DFT results

DD-PBE0 on HSE06 geometries run on diamond (carbon), substitutional Mo atom, charge +1, spin 1/2, about C2v symmetry, nucleus: C with 4 C at 1.50 to 1.56 Å, 2.63 Å from the atom with the most spin, mean of 4 alike finished: A_iso(¹³C) = 25.9 MHz, dipolar ¹³C hyperfine coupling constant T (A∥ = a_iso + 2T) = 2.23 MHz, Voronoi atomic spin population ρ = 0.016 electrons
PBEsol on HSE06 geometries run on 4H-silicon carbide, Rh atom occupying a Si lattice site, 4H polytype, charge 0, spin 1/2, on the hexagonal site of Si, about Cs symmetry, nucleus: C with 4 Si at 1.88 to 1.89 Å, 4.77 Å from the atom with the most spin, mean of 2 alike finished: A_iso(¹³C) = 12.0 MHz, dipolar ¹³C hyperfine coupling constant T (A∥ = a_iso + 2T) = 1.48 MHz, Voronoi atomic spin population ρ = 0.015 electrons
PBEsol on HSE06 geometries run on baddeleyite-type hafnium dioxide, defect pair of a C atom occupying an O lattice site and interstitial Li, charge 0, spin 1/2, on the O site with 4 Hf at a mean 2.20 Å, about C1 symmetry, nucleus: C with 1 Li at 2.09 Å and 4 Hf at 2.17 to 2.31 Å, part of the defect and with the most spin finished: A_iso(¹³C) = 35.0 MHz, dipolar ¹³C hyperfine coupling constant T (A∥ = a_iso + 2T) = 53.4 MHz, Voronoi atomic spin population ρ = 0.639 electrons